First-principles data

| formula | system | theory | remark | result |
|---|---|---|---|---|
| gas-phase dissociation GeMeF⁺ → GeMe⁺ + F | - | ωB97M-V//ωB97X-D3(BJ) | not checked against measurements | 0 K dissociation energy 3.33 eV |
| the aqueous cleavage of the Si-N bond of Si(NH2)3-NHSiH3 (a cluster model of silicon nitride) by H3PO4 with H3O⁺ | 3 further explicit waters, etchant at 1 mol/L, its parts already together, associative path | r²SCAN-D4/SMD//B3LYP-D4 | this method missed its lab check | relative Gibbs energy of the pre-reactive complex (25 °C, separated reactants as zero) -51.5 kJ/mol; free energy of the Si–O bond-forming transition state TS1 relative to the isolated reactants at 25 °C -32.1 kJ/mol; Gibbs energy change from the separated reactants to the first intermediate (adduct) at 25 °C -113.2 kJ/mol; relative Gibbs energy of TS2 (hydrogen transfer, 25 °C, separated reactants as zero) -103.2 kJ/mol; ΔG(IM2) relative to isolated reactants (adduct, T = 25 °C) -109.0 kJ/mol; Gibbs free energy of TS3 (Si-O bond formation) relative to the separated reactants at 25 °C -84.0 kJ/mol |
| intermediate in the aqueous cleavage of the Hf-N bond of Hf(OH)3-NHHf(OH)3 (a cluster model of the oxidised surface of a nitride of Hf) by H3PO4 | 3 further explicit waters, etchant at 1 mol/L, a path on which the metal first binds the new group; at this point: with the bond whole and a new group other than water on the metal | B3LYP-D4/C-PCM | - | d(Hf–N) for the bond to the leaving group 2.269 Å |
| the gas-phase dissociative ionization e⁻ + SiMe(OEt)2 → SiMe(OEt)⁺ + OEt + 2 e⁻ | - | B2GP-PLYP-D3(BJ)//ωB97X-D3(BJ) | not checked against measurements; a structure keeps a stray imaginary mode | 0 K thermochemical threshold energy 11.08 eV |